DFT results

| Formula | Case | Method | Remark | Minimum Hf–O bond length [angstrom] | Longest Hf–O bond [angstrom] | Distance from surface Hf to the bonded F atom of the adsorbate [angstrom] |
|---|---|---|---|---|---|---|
| amorphous HfO2 with 6.7 F per nm² | surface Hf atom (bonded to 7 O, and to F of the adsorbate; 3.7 Å below the adsorbate-free surface's top heavy atom) beside intact adsorbed ClF3, coverage 0.84 per nm² | r2SCAN+rVV10 | one small patch, and a learned potential made the glass; the surface is metastable, as it has a lower form; partly dissociated, with a bond stretched by over 18%; at best metastable, as a reacted form is lower | 2.07 | 2.46 | 2.14 |